* BaCuMnSe$_{3}$ (space group #63): PBEsol+DMFT largest lasting moment of a d shell in the paramagnet 4.204 μB, largest instantaneous moment of a d shell 4.286 μB